Computed values

gaseous IrCp(NCMe), name: (acetonitrile)(cyclopentadienyl)iridium / ωB97M-V//ωB97X-D3(BJ) / Ir 5d share of the extra electron's orbital in the relaxed anion 56 % / C 2p share of the extra electron's orbital in the relaxed anion 30 % / N 2p share of the extra electron's orbital in the relaxed anion 11 % / root-mean-square radius of the extra electron's orbital in the relaxed anion 1.9 Å